DFT results

amorphous SiO2 with 4.1 OH per nm², C atom (in a molecule with no bond to the surface; bonded to H, O and 2 C) of intact adsorbed iPrOH, coverage 0.69 per nm² / PBEsol ΔSCF on r2SCAN+rVV10 geometries (remark: its lab check passed, but had no case like this; one small patch, and a learned potential made the glass; the surface is metastable, as it has a lower form) / binding energy E_b of the carbon 1s level with respect to the vacuum level of the surface without adsorbates (calibrated to one measured line): 292.05 eV
C₂H₄(ads) → CH₂CH(ads) + H(ads) on hexagonal MoSi₂(101̄1) (Si termination) / r2SCAN+rVV10//rev-vdW-DF2 (remark: the same calculation in rev-vdW-DF2 missed its lab check) / E_TS − E_IS, with the adsorbed reactant as initial state: 0.83 eV / transition-state energy relative to the gas-phase reactant: -0.86 eV
HZO in P2₁, Gd substitutional on Zr, atomically ordered alloy / r²SCAN / nearest-neighbour Gd–O distance, charge state 0: 2.17 angstrom / magnitude of the Gd displacement from its lattice site for defect charge 0: 0.05 angstrom
cubic boron arsenide in F4̄3m, Cl in an interstitial position / r²SCAN (remark: this charge state isn't settled) / Bader charge of the Cl atom in charge state 0: -0.73 e